DFT results

crystal, system, functional, remark, result
iron at the Σ5 (310)[001] symmetric tilt grain boundary in fcc copper, area per solute atom of 0.81 nm², PBEsol, only its sign in r2SCAN was checked against measurements, "change in ideal work of separation per segregant atom, Rice-Wang thermodynamic model, segregant at its most favourable site on either fracture surface (negative if embrittling) 0.00 eV"
Pd solute at the Σ19 (116)/[1-10] symmetrical tilt grain boundary of bcc Mo, area per solute atom of 0.61 nm², PBEsol, only its sign in r2SCAN was checked against measurements, "Rice-Wang change in work of separation per solute atom, solute left in its as-cleaved position (negative if embrittling) -0.53 eV"
C at the bcc W Σ5 (210)[001] symmetric tilt GB, area per solute atom of 0.90 nm², r2SCAN, only its sign was checked against measurements, "change in ideal work of separation per segregant atom, Rice-Wang thermodynamic model, segregant at its most favourable site on either fracture surface (negative if embrittling) -0.53 eV; change in ideal work of separation per area, solute in its most stable free-surface site on either side -0.09 J m-2"